We ran LDA on polar orthorhombic (Pca21) HfO2 with Sr on 6.25% of the cation sites and compensating vacancies on 3.12% of the O sites (clamped to the polar phase's (001) plane at 0% biaxial strain, in its own lowest orientation, one quasi-random Hf30Sr2O62 cell) (remark: not checked against measurements) and found that its calculated band gap (counting any defect levels) is 3.55 eV.
We ran LDA on polar Pca2₁ HfO2 containing Ba on 6.25% of cation sites together with compensating O-site vacancies on 3.12% of O sites (lattice-matched to the polar phase's (001) plane under +2% biaxial strain, own minimum-energy orientation, cation disorder from a single Hf30Ba2O62 SQS) (remark: not checked against measurements) and found that its calculated band gap (counting any defect levels) is 3.79 eV.
We ran LDA on parallel bilayer GaSe with AbbA BccB stacking (εxx = εyy = +4%, atomic planes listed from the bottom, A/B/C for anions and a/b/c for cations) (remark: not checked against measurements) and found that its calculated band gap is 0.70 eV.
We ran HSE06 on r2SCAN+rVV10 geometries on titanium-doped Hf0.5Zr0.5O2, orthorhombic, space group Pbcn (No. 60), 12.5% cation-site doping (lattice-matched to the polar phase's (001) plane under -2% biaxial strain, own minimum-energy orientation, cation disorder from a single Hf14Zr14Ti4O64 SQS) (remark: not checked against measurements) and found that its calculated band gap (counting any defect levels) is 5.10 eV.
When Hf0.75Zr0.25O2 with the monoclinic P21/c structure and 3.12% cationic substitution by Si (stress-free, Hf23Zr8SiO64 SQS supercell, one configuration) is calculated with r2SCAN (remark: not checked against measurements), the calculated band gap (counting any defect levels) is 4.45 eV.
We ran DD-PBE0 on r2SCAN+rVV10 geometries on anatase TiO2 with 2 Y for Ti and 1 O vacancy in 24 formula units (lowest arrangement found, stress-free, space group Pm) (remark: not checked against measurements) and found that its calculated band gap is 3.62 eV.
We ran LDA on a bilayer of BiTeBr (Br-Bi-Te from the bottom) on BiTeBr (Te-Bi-Br from the bottom) in AbC BcA stacking (sites labeled bottom to top, uppercase for anions and lowercase for cations) (remark: not checked against measurements) and found that its calculated band gap is 1.44 eV.
When polar Pca2₁ HfO2 with cation-site fractions of 6.25% Al and 3.12% W (stress-free, Hf29Al2WO64 SQS supercell, one configuration) is calculated with HSE06 on r2SCAN+rVV10 geometries (remark: not checked against measurements), the calculated band gap (counting any defect levels) is 4.01 eV.
When antipolar orthorhombic (Pbca) Hf0.5Zr0.5O2 with N on 3.12% of the anion sites and F on 3.12% of the anion sites (stress-free, Hf16Zr16O60N2F2 SQS supercell, one configuration) is calculated with HSE06 on r2SCAN+rVV10 geometries (remark: not checked against measurements), the calculated band gap (counting any defect levels) is 5.08 eV.
When N-substituted o-Hf0.5Zr0.5O2 (Pca2₁, polar) with N on 3.12% of anion sites and compensating vacancies on 1.56% of O sites (lattice-matched to the polar phase's (001) plane under -2% biaxial strain, own minimum-energy orientation, cation disorder from a single Hf16Zr16O61N2 SQS) is calculated with r2SCAN+rVV10 (remark: not checked against measurements), the calculated band gap (counting any defect levels) is 3.75 eV.
We ran HSE06 on polar Pca2₁ HfO2 containing Tb on 6.25% of cation sites together with compensating O-site vacancies on 1.56% of O sites (stress-free, Hf30Tb2O63 SQS supercell, one configuration) (remark: not checked against measurements; 4f levels left out) and found that its calculated band gap (counting any defect levels) is 4.99 eV.
When cerium-doped HfO2, antipolar orthorhombic phase (Pbca), dopant concentration 12.5% of cation sites (lattice-matched to the polar phase's (111) plane under 0% biaxial strain, own minimum-energy orientation, cation disorder from a single Hf28Ce4O64 SQS) is calculated with HSE06 on r2SCAN+rVV10 geometries (remark: not checked against measurements), the calculated band gap (counting any defect levels) is 3.97 eV.
We ran r2SCAN+rVV10 on polar Pca2₁ Hf0.5Zr0.5O2 containing Ca on 6.25% of cation sites together with compensating O-site vacancies on 3.12% of O sites (lattice-matched to the polar phase's (001) plane under 0% biaxial strain, own minimum-energy orientation, cation disorder from a single Hf15Zr15Ca2O62 SQS) (remark: not checked against measurements) and found that its calculated band gap (counting any defect levels) is 3.95 eV.
We ran r2SCAN+rVV10 on Mg-Ge co-doped wurtzite AlN with 12.5% Mg and 12.5% Ge on the cation sites (stress-free, Al36Mg6Ge6N48 SQS supercell, one configuration) (remark: the same calculation in HSE06 missed its lab check) and found that its calculated band gap (counting any defect levels) is 2.84 eV.
We ran HSE06 on r2SCAN+rVV10 geometries on a heterobilayer with PtS2 on top of polar CuBiP2S6 (√3×√3 PtS2 on the Cu side of the 1×1 polar layer, rotated 30°, polar layer strained to match and polarized toward the interface) (remark: not checked against measurements) and found that its calculated band gap is 2.00 eV.
When the alpha-PbO2-type polymorph of TiO2 with 2 indium and 1 tungsten co-substituted for titanium in every 16 formula units (most stable configuration found, fully relaxed cell, P1 symmetry) is calculated with HSE06 on r2SCAN+rVV10 geometries (remark: not checked against measurements; the α-PbO2-type cell's phonons weren't tested), the calculated band gap is 4.17 eV.
When polar Pca2₁ HfO2 with cation-site fractions of 6.25% Ca and 6.25% W (no applied stress, one quasirandom Hf28Ca2W2O64 supercell, lowest-energy route found for polarity inversion of 32 f.u., path unconstrained) is calculated with HSE06 on r2SCAN+rVV10 geometries, the calculated band gap (at the transition state) is 4.12 eV.
We ran r2SCAN+rVV10 on monolayer Ga2O3 in the α-In2Se3 structure (polar starting point (bottom metal in tetrahedra, top metal in octahedra), relaxed) (remark: not checked against measurements) and found that its calculated band gap is 1.93 eV.
When P42/nmc-phase Hf0.25Zr0.75O2 whose cation sites are 6.25% Ga and whose O sites are 1.56% vacant, the vacancies compensating the dopant (stress-free, Zr23Hf7Ga2O63 SQS supercell, one configuration) is calculated with HSE06 on r2SCAN+rVV10 geometries (remark: not checked against measurements), the calculated band gap (counting any defect levels) is 5.57 eV.
When a perovskite BaZrO3 supercell of 8 formula units with 1 Zr replaced by Ca and 1 O removed (lowest-energy ordering sampled, stress-free Pm structure) is calculated with DD-PBE0 on r2SCAN+rVV10 geometries (remark: not checked against measurements), the calculated band gap is 4.54 eV.
We ran LDA on SnS-type SnGeS2 monolayer, GeS side up and SnS side down (polar initial guess, then relaxed) (remark: not checked against measurements) and found that its calculated band gap is 1.24 eV.
We ran HSE06 on r2SCAN+rVV10 geometries on tetragonal (P42/nmc) Hf0.75Zr0.25O2 with Ga on 12.5% of the cation sites and compensating vacancies on 3.12% of the O sites (stress-free, one quasi-random Hf21Zr7Ga4O62 cell) (remark: not checked against measurements; the tetragonal cell is distorted, and is tetragonal only on average) and found that its calculated band gap (counting any defect levels) is 5.52 eV.
When a bilayer of α-In2Se3-type Al2Te3 (fourfold side down) in AbBcA CaAbC stacking (sites labeled bottom to top, uppercase for anions and lowercase for cations) is calculated with optB86b-vdW (remark: not checked against measurements; rough, as the gap is nearly or fully closed), the calculated band gap is 0.02 eV.
When wurtzite Zn0.67Mg0.33O:La with 8.33% cation-site substitution and 4.17% of cation sites vacant for charge compensation (no applied stress, one quasirandom Zn26Mg16La4O48 supercell, lowest-energy route found for polarity inversion of 48 f.u., path unconstrained) is calculated with HSE06 on r2SCAN+rVV10 geometries, the calculated band gap (at the transition state) is 3.40 eV.